Calculated properties

Formula & Space group & Method & Remark & Electron effective mass [mₑ] \\
\hline
AuCl3Na4 & Pm-3m & r2SCAN & - & 0.49 \\
Na6S2Se & I4/mmm & r2SCAN & - & 0.29 \\
Bi2CaCs2Mg & P-4m2 & PBEsol & - & 0.11 \\
S2Se3TeZn6 & P3m1 & PBEsol & doubtful: the gap is so narrow that the bands may be inverted & 0.11 \\
F6MgRa2 & I4/mmm & rSCAN & - & 0.42 \\
HfO8Sn2Zr & Immm & LDA & - & 0.36 \\
KLi2P & R3m & r2SCAN & - & 0.27 \\
bismuth stannate & C2/m & HSE06 & - & 0.57 \\
CaCdS4Zn2 & Amm2 & vdW-DF2 & - & 0.15 \\
MoO12Tl6 & R-3 & r²SCAN+rVV10 & - & 0.18 \\
AlInSe4Zn & I-4 & LDA & - & 0.14 \\
LaLuO6Sc2 & P3m1 & r²SCAN+D3(BJ) & - & 1.16 \\
Al6As5N & P31m & r2SCAN & - & 0.16 \\
Cd2HgS4Zn & P3m1 & PBEsol & - & 0.09 \\
AlGaInP3 & P3m1 & PBEsol & - & 0.13 \\
BrHIY & R3m & TASK & - & 1.31 \\
MgPtO3 & R3c & r²SCAN+D3(BJ) & - & 1.71 \\
RbTlCuAuI4 & C2 & rev-vdW-DF2 & - & 1.42 \\
Sr5N2S2 & C2/m & HSE06 & - & 0.31 \\
Cu2LuO2S2Sc & P4mm & PBEsol & - & 0.31 \\
As3Ge2PZn2 & C2 & r2SCAN & - & 0.06 \\
Mg2AgAlTe4 & I-42m & r2SCAN & - & 0.17 \\
BiSe3Sn & R-3 & r²SCAN+rVV10 & doubtful: the gap is so narrow that the bands may be inverted & 0.10 \\
CsIrTe2 & P6_3/mmc & PBEsol & - & 0.23 \\